Computed values

r²SCAN+rVV10 run on Se8Ta3W [Cm] finished: hull distance = 4 meV atom⁻¹
r²SCAN + spin-orbit coupling run on Ca2CrN2 [C2/m] finished: orbital contribution to the Cr magnetic moment with spins oriented along [−0.06 0 1] = -0.011 μ_B
r²SCAN run on Al2IrPd [P4/mmm] finished: principal EFG component V_zz at the Ir site = 9.45 ×10²¹ V/m², quadrupole asymmetry parameter for iridium = 0.00, modulus of the iridium nuclear quadrupole coupling e²Qq/h = 186 MHz, max. NQR freq. (Ir) = 93.2 MHz
r²SCAN run on In6Ir4Sr [I-42m], Mössbauer hyperfine parameters of 193Ir finished: nuclear quadrupole splitting of Ir = 3.05 mm/s, principal EFG component V_zz at the Ir site = 19.7 ×10²¹ V/m², quadrupole asymmetry parameter for iridium = 0.14
r²SCAN+U run on KV(HPO3)2 [Cmc21], at 300 K finished: phonon frequency at 50% of cumulative κ_lat (grain size 100 nm) = 79 cm^-1, phonon frequency at 90% of cumulative κ_lat (grain size 100 nm) = 274 cm^-1
r²SCAN + spin-orbit coupling run on AlPSe4 [P-42c], holes finished: absolute Seebeck coefficient S(T = 300 K) at doping level N = 1e+21 cm⁻³ = 61 μV K⁻¹
r²SCAN run on Mn4N12P6S [I-43m] finished: 1D u_rms(Mn) at 298 K = 0.079 Å, 1D u_rms(P) at 298 K = 0.055 Å, 1D u_rms(N) at 298 K = 0.071 Å, 1D u_rms(S) at 298 K = 0.084 Å
r²SCAN+U run on AtBaNiO6 [C2] finished: rms vibrational amplitude of Ba in the a direction at 298 K = 0.102 Å, RMS atomic displacement (Ba, b axis, 298 K) = 0.108 Å, rms thermal displacement of Ba atoms parallel to c at 298 K = 0.079 Å, rms vibrational amplitude of Ni in the a direction at 298 K = 0.074 Å, RMS atomic displacement (Ni, b axis, 298 K) = 0.068 Å, rms thermal displacement of Ni atoms parallel to c at 298 K = 0.089 Å